Computed values

Q: What does DFT (PBE) give for the Hf-Ir-Sn compound HfIrSn [F-43m]?
A: The volume is 21.6 Å³/atom.